Computed values

Calculations on ScHf4C3N2 (R-3m, rhombohedral) with r2SCAN meta-GGA yield an avg. Bader charge (Sc) of 1.86 e, an avg. Bader charge (Hf) of 2.09 e, an avg. Bader charge (C) of -2.13 e and an avg. Bader charge (N) of -1.91 e.
With r2SCAN+U+rVV10, we obtain for TlNiVBr6 (C2, monoclinic) a ΔEf of -0.86 eV per atom.
Calculations on ScAu8 (I4/mmm, tetragonal) with r2SCAN meta-GGA yield a λ at the reflectance dip of 520 nm and a reflectance at the dip of 36 %.
With r2SCAN+rVV10, we obtain for CsLiSnS2 (C2/m, monoclinic) a dNN(Li–S) of 2.40 angstrom, a dNN(Sn–S) of 2.56 angstrom and a dNN(Cs–S) of 3.53 angstrom.
With r2SCAN meta-GGA, we obtain for Pd5ZnIn4 (P4/mmm) an In 5p electron count per atom (filled states) of 2.1 and a DOS-weighted average of E − EF over occupied In 5p states of -3.94 eV.
With r2SCAN meta-GGA, we obtain for PtSnTe (Pca2_1, orthorhombic) an average Bader volume of Pt of 23.2 Å^3, an average Bader volume of Sn of 20.3 Å^3 and an average Bader volume of Te of 26.6 Å^3.
Calculations on ZrCu (Pnma, orthorhombic) with r2SCAN meta-GGA yield a real part of the relative permittivity at 633 nm of -3.0 and an imaginary dielectric function ε2(633 nm) of 19.
Calculations on FrTl5Br6 (C2/m, monoclinic) with r2SCAN+rVV10 yield an energy separation ΔE to the next valence band of 0.26 eV.
With r2SCAN meta-GGA, we obtain for SrInGa (C2/m, monoclinic) a G-modulus of 27.0 GPa, a Young's modulus (Y) of 67.0 GPa, a Poisson's ratio ν of 0.24, a mass per unit volume of 5.66 g/cm³, an inverse volume compressibility of 42.9 GPa and a universal anisotropic index of 0.64.
Calculations on ZnNbF6 (P-1, triclinic) with HSE06 hybrid DFT yield a calculated bandgap of 2.19 eV.
Calculations on Fe7Se8 (P3_121, trigonal) with r2SCAN meta-GGA yield a conduction-band density-of-states effective mass of 1.7 m₀, a CB effective density of states at 300 K of 5.5e+19 cm^-3, a splitting between the lowest CB and the next like-spin CB of 0.00 eV, an energy distance to the bottom of the conduction band of opposite spin of 0.13 eV, a hole effective mass of 2.5 m₀ and a m*_DOS,h of 4.0 m₀.
With r2SCAN meta-GGA, we obtain for K4CaPu3O12 (Im-3m, cubic) a Pu magnetic moment of 1.95 μ_B.